DFT results

Sr₂MgWO₆ [No. 225], no spin
functional: r2SCAN meta-GGA
density: 6.44 g/cm³
cohesive energy: 6.04 eV/atom

BaPt₂Si₂ [No. 70]
functional: r2SCAN meta-GGA
density: 8.85 g/cm³
energy above competing phases: 77 meV/atom
cohesive energy: 5.49 eV/atom
states at Fermi level: 0.50 per eV per atom

TiSn4O10 [P-1]
functional: r2SCAN meta-GGA
density: 6.43 g/cm³
energy above competing phases: 21 meV/atom
cohesive energy: 5.21 eV/atom

double perovskite Ca₂ScSbO₆
functional: r2SCAN meta-GGA
density: 4.68 g/cm³
energy above competing phases: -54 meV/atom
cohesive energy: 5.74 eV/atom

TiAl₃ [No. 139]
functional: r2SCAN meta-GGA
density: 3.44 g/cm³
energy above competing phases: -68 meV/atom
cohesive energy: 4.31 eV/atom
states at Fermi level: 0.31 per eV per atom
measured: TiAl3 (tetragonal, I4/mmm): density 3.37 g/cm³

FeCu [P4/mmm]
functional: r2SCAN meta-GGA
density: 8.40 g/cm³
energy above competing phases: 130 meV/atom
cohesive energy: 4.15 eV/atom
states at Fermi level: 0.53 per eV per atom

Y₂PbTe [No. 166]
functional: r2SCAN+rVV10
density: 7.05 g/cm³
energy above competing phases: 16 meV/atom
cohesive energy: 4.78 eV/atom
states at Fermi level: 0.16 per eV per atom

InSnTe [No. 166]
functional: r2SCAN+rVV10
density: 5.58 g/cm³
energy above competing phases: 16 meV/atom
cohesive energy: 3.15 eV/atom